zinc-blende SiGe in F-43m by GFN1-xTB (tight binding) -> enthalpy of mixing ΔH<sub>mix</sub> with respect to pure Fd-3m germanium and Fd-3m silicon -50.24 meV per atom